Simulation summary

Mg4ZnO4(OH)2 (P-3m1) was studied in r²SCAN+rVV10, where its layer exfoliation energy equals 32.1 meV Å⁻², its exfoliation energy equals 19 meV/atom, its exfoliation energy from a more stable stacking equals 40.2 meV Å⁻², its ionisation energy of the monolayer equals 3.43 eV and its monolayer electron affinity equals 0.59 eV.
Within r²SCAN+rVV10, MoTeSe (R3m, No. 160) is found to have a layer exfoliation energy of 24.4 meV Å⁻², an exfoliation energy of 83 meV/atom, an electrostatic potential step across the monolayer of 0.79 eV, a monolayer thickness t (top to bottom atomic plane) of 3.45 Å and a monolayer strain on release from the crystal of 0.0 %.
Ba2NiGa (R3m) was studied in r²SCAN+rVV10, where its layer exfoliation energy equals 35.7 meV Å⁻², its exfoliation energy equals 145 meV/atom, its Fermi-level DOS of the isolated layer equals 0.93 per eV per atom, its work function W of the 2D sheet equals 2.62 eV and its monolayer thickness t (top to bottom atomic plane) equals 4.11 Å.
CoSBr (Pmmn) was studied in r²SCAN+rVV10, where its layer exfoliation energy equals 17.5 meV Å⁻², its exfoliation energy equals 43 meV/atom, its ionisation energy of the monolayer equals 6.15 eV and its monolayer electron affinity equals 5.81 eV.
Within r²SCAN+rVV10, NiTaSe5 (Cmcm, No. 63) is found to have a layer exfoliation energy of 20.6 meV Å⁻², an exfoliation energy of 70 meV/atom, a Fermi-level DOS of the isolated layer of 0.17 per eV per atom, a work function W of the 2D sheet of 5.55 eV and a monolayer thickness t (top to bottom atomic plane) of 4.00 Å.
Within r²SCAN+rVV10, RhPd2Se6 (C2/m, No. 12) is found to have a layer exfoliation energy of 29.5 meV Å⁻², an exfoliation energy of 117 meV/atom, an exfoliation energy from a more stable stacking of 41.2 meV Å⁻², a Fermi-level DOS of the isolated layer of 0.55 per eV per atom and a work function W of the 2D sheet of 5.73 eV.
Within r²SCAN+rVV10, MnPt3Se8 (R-3m) is found to have a layer exfoliation energy of 19.7 meV Å⁻², an exfoliation energy of 76 meV/atom and an exfoliation energy from a more stable stacking of 21.0 meV Å⁻².
Within r²SCAN+rVV10, HfCu2NaCl8 (P-1, No. 2) is found to have a layer exfoliation energy of 11.3 meV Å⁻², an exfoliation energy of 48 meV/atom, an ionisation energy of the monolayer of 6.64 eV and a monolayer electron affinity of 6.21 eV.
In2S3 (C2/m) was studied in r²SCAN+rVV10, where its layer exfoliation energy equals 19.4 meV Å⁻², its exfoliation energy equals 48 meV/atom, its ionisation energy of the monolayer equals 6.98 eV and its monolayer electron affinity equals 5.38 eV.
Within r²SCAN+rVV10, ordered GeSe0.25S0.75 (P-1, No. 2) is found to have a layer exfoliation energy of 29.6 meV Å⁻², an exfoliation energy of 121 meV/atom, an ionisation energy of the monolayer of 5.30 eV and a monolayer electron affinity of 3.37 eV.
TaSeS (P3m1) was studied in r²SCAN+rVV10, where its layer exfoliation energy equals 23.8 meV Å⁻², its exfoliation energy equals 81 meV/atom, its Fermi-level DOS of the isolated layer equals 0.51 per eV per atom, its electrostatic potential step across the monolayer equals 0.35 eV and its monolayer thickness t (top to bottom atomic plane) equals 3.15 Å.
zirconium(II) iodide (P21/m, No. 11) was studied in r²SCAN+rVV10, where its layer exfoliation energy equals 15.5 meV Å⁻², its exfoliation energy equals 66 meV/atom and its ionisation energy of the monolayer equals 4.33 eV.
ZnMg2Cl6 (P-31m, No. 162) was studied in r²SCAN+rVV10, where its layer exfoliation energy equals 11.8 meV Å⁻², its exfoliation energy equals 44 meV/atom, its ionisation energy of the monolayer equals 8.44 eV and its monolayer electron affinity equals 2.54 eV.
Nb2AuSe6 (C2/m, No. 12) was studied in r²SCAN+rVV10, where its layer exfoliation energy equals 22.8 meV Å⁻², its exfoliation energy equals 83 meV/atom, its Fermi-level DOS of the isolated layer equals 0.35 per eV per atom, its work function W of the 2D sheet equals 4.99 eV and its monolayer thickness t (top to bottom atomic plane) equals 3.95 Å.
Within r²SCAN+rVV10, ZrTiS4 (C2/m) is found to have a layer exfoliation energy of 19.4 meV Å⁻², an exfoliation energy of 71 meV/atom, an ionisation energy of the monolayer of 6.45 eV and a monolayer electron affinity of 5.73 eV.
La2PI2 (P-3m1, No. 164) was studied in r²SCAN+rVV10, where its layer exfoliation energy equals 13.6 meV Å⁻², its exfoliation energy equals 44 meV/atom, its exfoliation energy from a more stable stacking equals 13.9 meV Å⁻², its Fermi-level DOS of the isolated layer equals 0.36 per eV per atom and its work function W of the 2D sheet equals 4.29 eV.
chromic bromide (R-3, No. 148) was studied in r²SCAN+U+rVV10, where its layer exfoliation energy equals 13.5 meV Å⁻², its exfoliation energy equals 59 meV/atom, its ionisation energy of the monolayer equals 7.12 eV and its monolayer electron affinity equals 4.83 eV.
Within r²SCAN+rVV10, LiClO2 (P42/ncm) is found to have a layer exfoliation energy of 18.2 meV Å⁻², an exfoliation energy of 51 meV/atom, an ionisation energy of the monolayer of 5.49 eV, a monolayer electron affinity of 1.55 eV and a monolayer thickness t (top to bottom atomic plane) of 3.78 Å.
Within r²SCAN+rVV10, PtSrBaSi (R3m, No. 160) is found to have a layer exfoliation energy of 39.4 meV Å⁻², an exfoliation energy of 157 meV/atom, a work function W of the 2D sheet of 2.83 eV, a monolayer thickness t (top to bottom atomic plane) of 3.97 Å and a monolayer strain on release from the crystal of 2.4 %.
Within r²SCAN+rVV10, PtSe2Cl2 (C2/m, No. 12) is found to have a layer exfoliation energy of 18.1 meV Å⁻², an exfoliation energy of 63 meV/atom and an ionisation energy of the monolayer of 6.73 eV.
Within r²SCAN+rVV10, CrLiP2Se6 (C2, No. 5) is found to have a layer exfoliation energy of 16.1 meV Å⁻², an exfoliation energy of 55 meV/atom, an ionisation energy of the monolayer of 6.07 eV, a monolayer electron affinity of 4.40 eV and a single-layer total magnetization of 3 μB per formula unit.
C5H5N2NaO4 (P-1, No. 2) was studied in r²SCAN+rVV10, where its layer exfoliation energy equals 37.8 meV Å⁻², its exfoliation energy equals 41 meV/atom, its ionisation energy of the monolayer equals 6.66 eV and its monolayer electron affinity equals 4.50 eV.
Zr4BiTe3 (Pmmn, No. 59) was studied in r²SCAN+rVV10, where its layer exfoliation energy equals 31.0 meV Å⁻², its exfoliation energy equals 111 meV/atom, its Fermi-level DOS of the isolated layer equals 0.55 per eV per atom, its work function W of the 2D sheet equals 3.87 eV and its monolayer thickness t (top to bottom atomic plane) equals 4.56 Å.
MnFeSe4 (P2/m) was studied in r²SCAN+rVV10, where its layer exfoliation energy equals 22.0 meV Å⁻², its exfoliation energy equals 79 meV/atom, its Fermi-level DOS of the isolated layer equals 0.09 per eV per atom and its monolayer band overlap equals 0.10 eV.
Within r²SCAN+U+rVV10, Fe2HgBr6Cl2 (P-3, No. 147) is found to have a layer exfoliation energy of 10.9 meV Å⁻², an exfoliation energy of 38 meV/atom and an ionisation energy of the monolayer of 8.02 eV.
SnCrS3 (P21/m, No. 11) was studied in r²SCAN+rVV10, where its layer exfoliation energy equals 18.9 meV Å⁻², its exfoliation energy equals 44 meV/atom and its ionisation energy of the monolayer equals 5.63 eV.
Within r²SCAN+rVV10, Sb2S3 (P-1) is found to have a layer exfoliation energy of 18.4 meV Å⁻², an exfoliation energy of 100 meV/atom and an electrostatic potential step across the monolayer of 0.02 eV.
Mn3CoO8 (R-3m, No. 166) was studied in r²SCAN+U+rVV10, where its layer exfoliation energy equals 21.7 meV Å⁻², its exfoliation energy equals 51 meV/atom, its ionisation energy of the monolayer equals 8.82 eV and its monolayer electron affinity equals 6.85 eV.
In2ZnTeS3 (P2/m, No. 10) was studied in r²SCAN+rVV10, where its layer exfoliation energy equals 17.0 meV Å⁻², its exfoliation energy equals 33 meV/atom, its ionisation energy of the monolayer equals 5.87 eV and its monolayer electron affinity equals 4.49 eV.
Within r²SCAN+rVV10, InRhBa6 (C2/m, No. 12) is found to have a layer exfoliation energy of 35.2 meV Å⁻², an exfoliation energy of 281 meV/atom, a Fermi-level DOS of the isolated layer of 1.04 per eV per atom, a work function W of the 2D sheet of 2.21 eV and a monolayer thickness t (top to bottom atomic plane) of 4.18 Å.
Within r²SCAN+U+rVV10, Ti2LiI6 (P-1, No. 2) is found to have a layer exfoliation energy of 12.5 meV Å⁻², an exfoliation energy of 62 meV/atom and an exfoliation energy from a more stable stacking of 13.0 meV Å⁻².
Within r²SCAN+rVV10, Tl2LiAsS4 (Fddd, No. 70) is found to have a layer exfoliation energy of 15.3 meV Å⁻², an exfoliation energy of 69 meV/atom and an exfoliation energy from a more stable stacking of 24.7 meV Å⁻².